DFT results

Within DFT (r2SCAN), a tetragonal HfCo₂B₂(001) slab (I4/mmm) (NSP calculation) is found to have a surface energy γ of 2.91 J m-2. an orthorhombic Pd₃Sb(012) slab (Pmmn) was studied in DFT (r2SCAN), where its surface energy γ equals 1.11 J m-2.